Calculated properties

K4UPu3O12 in Immm by r²SCAN → VB effective density of states at 300 K 1.6e+20 cm⁻³, ΔE to next VB (same spin) 0.10 eV, depth of the opposite-spin valence-band top below the VBM 1.35 eV
Cs2TaBr2Cl4 in I4/mmm by r²SCAN+rVV10 → VB effective density of states at 300 K 3.1e+19 cm⁻³, depth of the opposite-spin valence-band top below the VBM 2.74 eV